shorted MIM capacitor with a wurtzite Al0.67Sc0.33N(0001) dielectric and W(110) electrodes, 8 cation planes thick, ordered alloy with zigzag chains of the rarer cation, bcc W strained to fit the film, abrupt single-domain model, with 1/3 N removed for each outermost cation at its top interface, polarized away from the top interface
functional: PBEsol with a finer k-mesh on r2SCAN+rVV10 geometries
remark: not checked against measurements; includes any change in the interface's reconstruction
energy change from the stoichiometric interface (relative to N2 at 0 K, uncorrected): 1.86 eV per N removed